r2SCAN ΔSCF on r2SCAN+rVV10 geometries gives a surface Al atom (bonded to 6 Ni and 4 Al, and to Mg of the adsorbate; 0.1 Å below the adsorbate-free surface's top heavy atom) beside intact adsorbed MgCp2 on clean NiAl(110) surface (1.08 nm⁻² coverage) (remark: its lab check passed, but had no case like this; partly dissociated, with a bond stretched by over 18%; its calibration, in a metal, may not carry over) an Al 2p3/2 BE (vs. E_F, one-point calibration to experiment) of 72.28 eV.
RPBE ΔSCF on r2SCAN+rVV10 geometries predicts that a surface Al atom (bonded to 9 Al, and to N of the adsorbate; 0.1 Å above the adsorbate-free surface's top heavy atom; one of 3 alike) beside adsorbed atomic N on bare Al(111) slab (0.91 nm⁻² coverage) (remark: its lab check passed, but had no case like this) has an Al 2p3/2 BE (vs. E_F, one-point calibration to experiment) of 72.74 eV and an Al 2p3/2 binding energy shift relative to the substrate peak of 0.10 eV.